Simulation summary

When a single Co adatom on Ag-substituted Ta(110) (Ag in 1/4 of the top layer) is calculated with r2SCAN+rVV10 (remark: functionals disagree on its spin; the added element's arrangement is assumed), the nearest-neighbor Ta distance at the lowest-energy site is 2.42 Å, the zad − z_top(clean) at the lowest-energy site is 1.63 Å, the q_Bader at the most stable adsorption site is -0.57 e and the adatom local spin magnetic moment, magnitude, by Hirshfeld analysis at the energetically most favourable site is 1.51 μ_B.